v2-sregTM run on PdAgZn2 (P4/mmm) finished: DOS within ~0.2 eV of EF = 0.344 states/eV per atom, Fermi velocity averaged over the Fermi surface = 8.870 10⁵ m/s
DFT-HSE06 run on RbFeSe2 (C2/c, No. 15), substitutional phosphorus impurity at the selenium site, 1 in 16 finished: calculated widest DOS gap near the Fermi level EF = 0.964 eV, calculated energy gap between occupied and unoccupied states = 0.964 eV, cell spin magnetic moment = 1 Bohr magnetons, largest atomic spin magnetic moment = 3.738 Bohr magnetons
DFT-HSE06 run on InBiTe2(11-20) (R3m, No. 160), 6.6 Å film finished: calculated bandgap energy = 0.82 eV
DFT-r2SCAN run on U3Pd3Sb4 (I-43d, No. 220) finished: largest atomic spin magnetic moment = 2.059 Bohr magnetons